Computed values

| Crystal | Space group | System | Functional | Remark | Result |
|---|---|---|---|---|---|
| trigonal Ga3AlSe2S2 | P3m1, No. 156 | - | HSE06+D3 | - | average volume per atom 23.6 Å³ per atom |
| tetragonal KHgPS4 | I-4, No. 82 | - | r²SCAN | doubtful | hole effective mass mh* harmonically averaged over directions 2.760 m0 |
| orthorhombic NaTlAu2I4 | I222, No. 23 | - | TPSS | doubtful: it includes the strain energy of another functional's geometry | formation enthalpy -0.52 eV per atom |
| monoclinic C2H10N2OSe3W | P21/c, No. 14 | - | LDA | doubtful: it includes the strain energy of another functional's geometry | formation enthalpy -0.50 eV per atom |
| tetragonal Co3Ni4 | I4/mmm, No. 139 | pressurized to 6 GPa | GGA-PBEsol | - | lattice constant a 2.418 angstrom; lattice parameter c 24.19 angstrom; mass per unit volume 9.664 g/cm³; mean distance to the closest neighbouring atom 2.418 angstrom; shortest Ni nearest-neighbour distance 2.418 angstrom; longest Ni–neighbour distance in the first coordination sphere 2.451 angstrom |
| tetragonal Rh2ZnAuBi8 | I4/mmm, No. 139 | - | HSE | - | formation enthalpy -0.15 eV per atom |
| MoPtSe3Te | Cm | - | SCAN+rVV10 | - | DOS within ~0.2 eV of EF 0.699 states/eV per atom |
| tetragonal BaMgIn3 | I-4m2, No. 119 | under uniaxial strain of -1.5% in the [100] direction | GGA-PBEsol | - | DOS within ~0.2 eV of EF 0.312 states/eV per atom; energy relative to the unstrained structure 1.449 meV/atom; uniaxial stress (tension positive) -0.934 GPa |
| orthorhombic Ag7Cu | Fmmm, No. 69 | - | PET-OMat-S (machine-learned potential) | - | average volume per atom 17.1 Å³ per atom |
| PdCu4In | F-43m | - | MACE-MPA-0 (machine-learned potential) | without LO-TO splitting | highest Γ-point phonon frequency 310 cm-1 |
| orthorhombic Co6PdFe | Pmm2, No. 25 | - | PET-OMat-S (machine-learned potential) | - | bulk modulus B 157 GPa |
| tetragonal Hf3Mn2Pd | P4/mmm, No. 123 | biaxially strained by -2% in the (110) plane | r²SCAN | - | εzz (z normal to the (110) plane) 1.812 % |
| Cr2Al | P-3m1 | spins up-up-down | LDA | doubtful: it includes the strain energy of another functional's geometry | magnetic energy difference ΔE vs. the FM-start calculation -0.025 meV per Cr atom |
| cubic ordered Ta0.25Nb0.75B | Pm-3m, No. 221 | under uniaxial strain of +1.6% in the [110] direction | PET-MAD-S 1.6 (machine-learned potential) | - | energy relative to the unstrained structure 2.920 meV/atom; uniaxial stress (tension positive) 4.704 GPa |
| monoclinic Mg3LuSc2N3O3 | C2/m, No. 12 | - | HSE | - | computed bandgap energy 1.94 eV |
| tetragonal Li2BaNb2O7 | I4/mmm, No. 139 | - | TASK | - | computed smallest valence-to-conduction band gap at the same k-point 2.855 eV |
| ZrPt2S4Se2 | P3m1 | - | LDA (VWN) | doubtful: the gap is so narrow that the bands may be inverted | hole effective mass mh* harmonically averaged over directions 1.071 m0 |
| cubic Na3ScF6 | Fm-3m, No. 225 | - | WC | - | computed smallest valence-to-conduction band gap at the same k-point 5.810 eV |
| GeSi5 | R32 | - | GGA-PBEsol | - | single-crystal elastic constant C33 203.6 GPa; single-crystal elastic constant C44 46.03 GPa; Poisson's ratio (Hill) 0.231; empirical Vickers hardness estimate 8.879 GPa; longitudinal sound speed in the polycrystalline material 7.652 km/s; polycrystalline transverse sound velocity 4.524 km/s |
| trigonal La2O2S | P-3m1, No. 164 | same cell size and shape as Pr2O2S | GGA-PBEsol | - | mean distance to the closest neighbouring atom 2.443 angstrom; average La-site bond length (4 nearest neighbors) 2.339 angstrom |
| rhombohedral PbZnTe2 | R-3m, No. 166 | pressurized to 1.5 GPa | GGA-PBEsol | - | average volume per atom 26.7 Å³ per atom |
| orthorhombic CaPb2Te3 | Immm, No. 71 | same cell size and shape as CaSn2Te3 | MACE-MPA-0 (machine-learned potential) | - | bulk modulus B 45 GPa |
| Rb2Sb2TeSe3 | P1 | - | WC | doubtful: it includes the strain energy of another functional's geometry | formation enthalpy -0.60 eV per atom |
| cubic HfFeRhAl | F-43m, No. 216 | - | MACE-MPA-0 (machine-learned potential) | - | lowest optical phonon frequency at Γ (imaginary shown as negative) 166.1 cm-1 |
| InGaAl2P2SbAs | Cm | -2% biaxial strain in the (010) plane | r²SCAN | - | average volume per atom 23.7 Å³ per atom |
| tetragonal Zn4O3S | I-42m, No. 121 | under uniaxial strain of +1.6% in the [110] direction, other dimensions fixed | HSE | - | computed smallest valence-to-conduction band gap at the same k-point 2.254 eV; hole effective mass mh* harmonically averaged over directions 0.594 m0; energy relative to the unstrained structure 1.923 meV/atom; uniaxial stress (tension positive) 3.005 GPa |
| monoclinic CdSbO2F | P21/m, No. 11 | - | HSE06+D3 | - | computed bandgap energy 3.09 eV |
| rhombohedral TiSn2S3Se3 | R3, No. 146 | - | HSE | - | computed smallest valence-to-conduction band gap at the same k-point 1.249 eV |
| RuPt2Ni2Ga5 | P4mm | - | vdW-DF-C09 | - | DOS within ~0.2 eV of EF 0.445 states/eV per atom |
| BeZnHg3Te5 | Pm | -2% biaxial strain in the (001) plane | r²SCAN | - | computed smallest valence-to-conduction band gap at the same k-point 0.293 eV |
| tetragonal NpSbS | P4/nmm, No. 129 | - | PET-OMat-S (machine-learned potential) | - | lowest optical phonon frequency at Γ (imaginary shown as negative) 61.16 cm-1 |
| orthorhombic HfSe3 | Cmcm, No. 63 | pressurized to 1 GPa | rev-vdW-DF2 | - | average volume per atom 23.0 Å³ per atom |